At the r²SCAN ΔSCF level, F on O's site next to Ge on La's site in hexagonal La2O3 (P-3m1) (charge 0, on the O site with 4 La at 2.37 to 2.45 Å, atom: Ge with 3 O at 1.91 to 2.06 Å, part of the defect) (remark: such values missed their lab check) shows a Ge 2p core-level binding energy shift relative to substitutional Ge on the La site in charge state +1 of -1.24 eV, an initial-state component of the Ge 2p XPS chemical shift, referenced to germanium substituting for lanthanum in the +1 charge state of -1.01 eV and a core-hole screening contribution to the Ge 2p binding-energy shift with respect to substitutional Ge_La with charge +1 of -0.23 eV.
According to HSE06 ΔSCF on r²SCAN geometries, Ge on Y's site next to Ge on Y's site in cubic Y2O3 (Ia-3) (charge -2, on the Y site with 6 O at 2.25 to 2.33 Å and the Y site with 6 O at 2.28 Å, atom: Ge with 3 O at 1.86 to 2.10 Å, part of the defect) (remark: such values missed their lab check) has a Ge 2p core-level binding energy shift relative to substitutional Ge on the Y site in charge state +1 of -2.58 eV.
According to PBEsol ΔSCF on r²SCAN geometries, Ge on Zr's site next to Y on Zr's site in monoclinic ZrO2 (P21/c) (charge -1, atom: Ge with 6 O at 1.85 to 2.11 Å, part of the defect) (remark: such values missed their lab check) has a Ge 2p core-level binding energy shift relative to substitutional Ge on the Zr site in charge state 0 of -0.23 eV.
According to PBEsol ΔSCF on HSE06 geometries, a Ge atom (bonded to 3 Ge at 2.49 to 2.50 Å; 3.9 Å from the defect's centre; 0.6 Å into the Ge from the interface) at interstitial H (charge -1; 2.6 Å into the amorphous GeO2 from the interface) in a stack of GeO2 on Ge(001) (remark: atoms' shifts narrowly missed their lab check; one small model of the interface; atoms move off their sites; the H stays a proton, with its electrons on the stack's own atoms) has a ΔBE (Ge 2p, same atom, with defect minus without) of -1.43 eV, an initial-state contribution to the Ge 2p core-level shift relative to the same atom without the defect of -1.27 eV and a core-hole screening contribution to the Ge 2p shift with respect to the same atom in the absence of the defect of -0.16 eV.
According to r²SCAN ΔSCF, a boron atom occupying an aluminum lattice site adjacent to a germanium atom occupying an aluminum lattice site in aluminum nitride (charge +1, atom: Ge with 4 N at 1.86 to 1.91 Å, part of the defect) (remark: such values missed their lab check) has a Ge 2p core-level binding energy shift relative to substitutional Ge on the Al site in charge state +1 of -0.07 eV, an initial-state component of the Ge 2p XPS chemical shift, referenced to germanium substituting for aluminum in the +1 charge state of -0.04 eV and a core-hole screening contribution to the Ge 2p binding-energy shift with respect to substitutional Ge_Al with charge +1 of -0.03 eV.
According to r²SCAN ΔSCF on HSE06 geometries, a Ge atom (bonded to 1 F at 1.82 Å and 3 Ge at 2.42 to 2.58 Å; bonded to the added F; 0.8 Å into the Ge from the interface) at a Ge dangling bond (backed by three Ge) with added F (charge 0; at the interface) in a stack of HfO2/Ge(001) interface (remark: atoms' shifts narrowly missed their lab check; one small model of the interface) has a ΔBE (Ge 2p, same atom, with defect minus without) of 0.75 eV.